Simulation summary

Task: estimate the r2SCAN result for GeSi7 (P3m1) (-1.5% biaxial strain in the (10-10) plane).
Answer: strain energy 6.636 meV atom⁻¹ and half-trace of the in-plane stress tensor (compression negative) -3.523 GPa

Q: What does r2SCAN+D4 give for BaCdOSe (P6$_{3}$mc) (+0.75% biaxial strain parallel to (0001))?
A: The strain energy is 0.844 meV atom⁻¹ and the half-trace of the in-plane stress tensor (compression negative) is 0.715 GPa.

Q: What does r2SCAN give for CuGa$_{2}$LiS$_{2}$Se$_{2}$ (C2) ((010) biaxial strain, ε$_{∥}$ = +2.4%, ε$_{⊥}$ = 0)?
A: The strain energy is 8.989 meV atom⁻¹ and the half-trace of the in-plane stress tensor (compression negative) is 2.734 GPa.

Task: estimate the MACE-MPA-0 (machine-learned potential) result for Ba$_{2}$LaNbO$_{6}$ (R$\bar{3}$) (-1.6% biaxial strain parallel to (0001)).
Answer: strain energy 5.358 meV atom⁻¹ and half-trace of the in-plane stress tensor (compression negative) -3.162 GPa

Q: What does PBEsol give for Ag$_{2}$BaBr$_{8}$ (I422) (under uniaxial strain of +2% in the [110] direction)?
A: The strain energy is 0.891 meV atom⁻¹ and the tension-positive uniaxial stress is 0.455 GPa.

Q: What does MACE-MPA-0+D3(BJ) (machine-learned potential) give for wolframite-type gallium tantalate (+1.2% biaxial strain parallel to (001))?
A: The strain energy is 3.193 meV atom⁻¹ and the half-trace of the in-plane stress tensor (compression negative) is 3.848 GPa.

Q: What does SevenNet-0 (machine-learned potential) give for A15 IrV$_{3}$ (Pm$\bar{3}$n) (under uniaxial strain of -1.5% in the [001] direction)?
A: The strain energy is 0.390 meV atom⁻¹ and the tension-positive uniaxial stress is -0.652 GPa.

Task: estimate the PBEsol result for As$_{3}$GaIn$_{3}$Sb (Pm) (under uniaxial strain of -0.75% in the [001] direction).
Answer: strain energy 0.365 meV atom⁻¹ and tension-positive uniaxial stress -0.548 GPa

Q: What does MACE-MPA-0 (machine-learned potential) give for Ruddlesden–Popper Sr3Ti2O7 (I4/mmm) (+1.6% biaxial strain in the (001) plane, other dimensions held)?
A: The strain energy is 6.651 meV atom⁻¹ and the half-trace of the in-plane stress tensor (compression negative) is 4.796 GPa.

Q: What does PBEsol give for NaScBi2O6 (R3) (+3% biaxial strain in the (0001) plane)?
A: The strain energy is 16.37 meV atom⁻¹ and the half-trace of the in-plane stress tensor (compression negative) is 6.168 GPa.

Q: What does r2SCAN+rVV10 give for graphite (carbon) (P6$_{3}$/mmc) (+2.4% [11$\bar{2}$0]/[0001] shear strain)?
A: The strain energy is 0.081 meV atom⁻¹ and the shear stress is 0.125 GPa.

Task: estimate the PET-OMat-S+D3(BJ) (machine-learned potential) result for CdHg$_{4}$SeTe$_{4}$ (R3m) (+3.6% [11$\bar{2}$0]/[0001] shear strain).
Answer: strain energy 1.433 meV atom⁻¹ and shear stress 0.384 GPa

Task: estimate the LAK result for AlInO$_{3}$ (R3m) (-2.4% biaxial strain parallel to (11$\bar{2}$0)).
Answer: strain energy 13.85 meV atom⁻¹ and half-trace of the in-plane stress tensor (compression negative) -7.923 GPa

Task: estimate the LDA result for Cd$_{2}$S$_{2}$Se$_{3}$Zn$_{3}$ (Imm2) (+1.5% biaxial strain parallel to (001)).
Answer: strain energy 2.184 meV atom⁻¹ and half-trace of the in-plane stress tensor (compression negative) 1.017 GPa

Task: estimate the r2SCAN result for Au$_{3}$Pt$_{2}$ (R$\bar{3}$m) (+2% biaxial strain parallel to (0001)) (remark: doubtful).
Answer: strain energy 9.782 meV atom⁻¹

Task: estimate the r2SCAN result for Pb3Sn3Se2Te4 (C2/m) (+3% biaxial strain in the (010) plane).
Answer: strain energy 11.63 meV atom⁻¹ and half-trace of the in-plane stress tensor (compression negative) 1.779 GPa

Task: estimate the SevenNet-0+D3(BJ) (machine-learned potential) result for cubic magnesium silicide (-1% biaxial strain parallel to (111)).
Answer: strain energy 1.392 meV atom⁻¹ and half-trace of the in-plane stress tensor (compression negative) -1.097 GPa

Task: estimate the AM05 result for barium aluminate (Ama2) (-1% biaxial strain parallel to (001)).
Answer: strain energy 1.638 meV atom⁻¹ and half-trace of the in-plane stress tensor (compression negative) -1.867 GPa

Task: estimate the r2SCAN+rVV10 result for niobium arsenide (I4$_{1}$md) ((110) biaxial strain, ε$_{∥}$ = +2%, ε$_{⊥}$ = 0).
Answer: strain energy 17.78 meV atom⁻¹ and half-trace of the in-plane stress tensor (compression negative) 7.746 GPa

Q: What does SevenNet-0 (machine-learned potential) give for CCr$_{2}$LaSi$_{2}$ (P4/mmm) (under uniaxial strain of +1% in the [001] direction)?
A: The strain energy is 0.602 meV atom⁻¹ and the tension-positive uniaxial stress is 1.321 GPa.

Task: estimate the r2SCAN+D3(BJ) result for Pt$_{2}$S$_{2}$Se$_{4}$Ti (P3m1) (-1.5% biaxial strain parallel to (0001)).
Answer: strain energy 4.906 meV atom⁻¹, half-trace of the in-plane stress tensor (compression negative) -2.546 GPa and average DOS within approximately ±0.2 eV of the Fermi level 0.178 states/eV per atom

Task: estimate the PBEsol result for As$_{4}$Ga$_{2}$In$_{5}$Sb$_{3}$ (R3m) (under uniaxial strain of -1.2% in the [0001] direction).
Answer: strain energy 1.110 meV atom⁻¹ and tension-positive uniaxial stress -1.001 GPa

Task: estimate the PET-MAD-S 1.6 (machine-learned potential) result for InAl2P2As (P3m1) (+3% biaxial strain in the (10-10) plane).
Answer: strain energy 17.50 meV atom⁻¹ and half-trace of the in-plane stress tensor (compression negative) 3.962 GPa

Q: What does CHGNet 0.3.0 (machine-learned potential) give for Au$_{5}$Ta (C2/m) (-1.5% biaxial strain parallel to (001)) (remark: doubtful: it relaxed to a cell whose proportions differ from the given one's by over 8%)?
A: The strain energy is 2.155 meV atom⁻¹ and the half-trace of the in-plane stress tensor (compression negative) is -1.258 GPa.

Q: What does GFN1-xTB (tight binding) give for B1 indium arsenide (-4.5% [110] uniaxial strain, lateral dimensions fixed)?
A: The strain energy is 17.97 meV atom⁻¹ and the tension-positive uniaxial stress is -7.045 GPa.

Task: estimate the r2SCAN result for Mn$_{3}$Pt$_{2}$ (P4/mmm) (under uniaxial strain of +2% in the [100] direction) (remark: not the ground state; doubtful).
Answer: strain energy 2.564 meV atom⁻¹ and tension-positive uniaxial stress 2.357 GPa

Task: estimate the CHGNet 0.3.0 (machine-learned potential) result for β′-MoO3 (P21/c) (-2% biaxial strain in the (001) plane) (remark: doubtful).
Answer: strain energy 2.997 meV atom⁻¹ and half-trace of the in-plane stress tensor (compression negative) -1.207 GPa

Q: What does r2SCAN give for AsBiCaO$_{6}$ (P312) (-0.5% biaxial strain parallel to (11$\bar{2}$0))?
A: The strain energy is 0.352 meV atom⁻¹ and the half-trace of the in-plane stress tensor (compression negative) is -0.863 GPa.

Task: estimate the SG4 result for HKRb$_{2}$Te (P4/mmm) (under uniaxial strain of +3% in the [100] direction).
Answer: strain energy 2.644 meV atom⁻¹ and tension-positive uniaxial stress 0.864 GPa

Q: What does rigid-ion Morse (force field) give for ZrGeO4 (Cmmm) (-1.5% biaxial strain in the (010) plane)?
A: The strain energy is 12.23 meV atom⁻¹ and the half-trace of the in-plane stress tensor (compression negative) is -12.24 GPa.

Q: What does r2SCAN give for Al$_{2}$B$_{3}$N$_{5}$ (R3m) (-2.25% biaxial strain parallel to (0001))?
A: The strain energy is 17.31 meV atom⁻¹ and the half-trace of the in-plane stress tensor (compression negative) is -16.80 GPa.

Q: What does PBEsol give for MgMoN$_{2}$ (P6$_{3}$/mmc) ((11$\bar{2}$0) biaxial strain, ε$_{∥}$ = +2.4%, ε$_{⊥}$ = 0)?
A: The strain energy is 20.30 meV atom⁻¹ and the half-trace of the in-plane stress tensor (compression negative) is 13.68 GPa.